First-principles data

Compound  Space group  System  observed  Method  Remark  Computed band gap [eV]
rhombohedral InGaSe2  R3m  isolated sheet, 1-layer  -  PBE+D3(BJ)  -  1.60
monoclinic Bi2InSbTe6  Pm  isolated sheet, thickness of 2 layers  -  LDA (VWN)  doubtful: the gap is so narrow that the bands may be crossed or inverted  0.14
rhombohedral PbSnSe2  R-3m  -  -  HSE06  -  0.21
rock-salt ScN  Fm-3m  (001) surface, 4.5 Å film  bulk ScN (Fm-3m): band gap 0.9 eV  PBEsol  -  0.43
rhombohedral NbW2V3C3  R3  -  -  vdW-DF-cx  -  0.00
NiTi2  Fm-3m  (111) surface, 10.1 Å film  -  PBE  -  0.00
tetragonal Na4H3F  P4/mmm  -  -  PBE  -  3.96
Mo2SeS3  -  isolated sheet  -  HSE06  -  2.36
full-Heusler Co2FeAl  -  -  -  WC  -  0.00
tetragonal MnNiAl2 (110) surface  P4/mmm  film thickness 9.9 Å  -  PBE  -  0.00
diamond (C)  -  (111) surface, 6.2-Å-thick slab passivated with hydrogen  bulk C (diamond, Fd-3m): band gap 5.48 eV (CVD)  PW91  -  2.92
SnGeO4  Cmmm  (100) surface, 13.1 Å film  -  vdW-DF-cx  -  0.58